At the r²SCAN level, CPt3 in P21/m, No. 11 (remark: the magnetic order is undecided) shows a magnetization M of 0.14 Bohr magnetons per atom. At the r²SCAN+U level, I6InNiTl in C2/c, No. 15 shows a magnetization M of 0.00 Bohr magnetons per atom. At the r²SCAN+U+rVV10 level, FeTiSnO6 in P2 shows a magnetization M of 0.00 Bohr magnetons per atom. According to r²SCAN, BaIrLuO6Rb in F-43m, No. 216 has a magnetization M of 0.00 Bohr magnetons per atom. According to r²SCAN+rVV10, SrNbVO6 in P212121 has a magnetization M of 0.00 Bohr magnetons per atom. At the r²SCAN level, BN2Ti in Amm2, No. 38 shows a magnetization M of 0.00 Bohr magnetons per atom. At the r²SCAN level, O4Se2SrV2 in P1, No. 1 (remark: the magnetic order is undecided) shows a magnetization M of 0.21 Bohr magnetons per atom. According to r²SCAN, Al3Au2Si5 in C2/c, No. 15 has a magnetization M of 0.00 Bohr magnetons per atom. According to r²SCAN, Ag2O6SbTa in C2/m, No. 12 has a magnetization M of 0.00 Bohr magnetons per atom. According to r²SCAN, W2SiO6 in P-1 has a magnetization M of 0.00 Bohr magnetons per atom. According to r²SCAN+U, Ca3Mo2O7 in Cc, No. 9 has a magnetization M of 0.00 Bohr magnetons per atom. At the r²SCAN level, AlN5Ti3 in P3m1, No. 156 shows a magnetization M of 0.00 Bohr magnetons per atom. According to r²SCAN, MnRhSi in Pnma, No. 62 has a magnetization M of 1.28 Bohr magnetons per atom. At the r²SCAN+rVV10 level, AgGaNb2S5 in Pca21, No. 29 shows a magnetization M of 0.00 Bohr magnetons per atom. According to r²SCAN+rVV10, AlFe2Sb in P4/mmm, No. 123 has a magnetization M of 0.00 Bohr magnetons per atom. At the r²SCAN level, FeN4Sr3Y in P21/c, No. 14 shows a magnetization M of 0.00 Bohr magnetons per atom.